Calculated properties

clean anatase-TiO₂(101) slab, surface Ti atom (bonded to 5 O and H; 0.8 Å below the adsorbate-free surface's top heavy atom) beside intact adsorbed SiH3(NiPr2), surface concentration Γ = 0.86 nm⁻²
functional: HSE06 ΔSCF on r²SCAN+rVV10 geometries
remark: its lab check passed, but had no case like this; less sure, as electrons probably drifted into a level that the hole pulls down; less sure for a transition metal in a compound
core-level Ti 2p3/2 binding-energy shift (relative to the substrate's own line): -0.22 eV